Ni1 P1 S1 [P213], (100)-oriented surface, outermost layer PS, subsurface 2 Ni by r²SCAN → mean in-plane tensile surface stress 3.3 N/m
β-BaZn2As2, (101)-oriented surface, outermost layer a half-occupied layer of Ba, subsurface Zn by r²SCAN → mean in-plane tensile surface stress 0.2 N/m